{"formula": "wurtzite ZnO", "sg": "P63mc", "case": "S on O's site next to Sn on Zn's site, charge +2, C3v symmetry", "xc": "HSE06 at r2SCAN's lattice", "remark": "further local modes may be missing", "average distance between the defect S atom and 3 neighboring Zn atoms [angstrom]": 2.294}